Simulation summary

an O vacancy with added N near the interface of amorphous Al2O3 on ZnO(11-20) (0.5 Å into the ZnO from interface 1) was studied in HSE06 (remark: one site in one model; shallow levels aren't counted; the defect moves or rebonds away from this site; includes a wider rearrangement of the stack; a more oxidized form may be more stable; a charge that is stable in HSE06 wasn't tried in r2SCAN; its depth differs with its charge), where its most stable defect charge state with the Fermi energy at the valence-band maximum of ZnO equals 5 e and its stable defect charge state at E_F = E_C of ZnO equals -1 e.